Crystal, System, Functional, Bader atomic charge Q(Si) of the reacting atom in the transition-state structure [e]
"silanol-terminated SiO2(101) in the α-cristobalite structure, α_OH = 4.9 OH/nm² (single silanols only)", "reaction O-H* + SiPh(OMe)3 → O-SiPh(OMe)2* + MeOH (first ligand exchange), 1.63 nm² cell", r2SCAN+rVV10, 3.24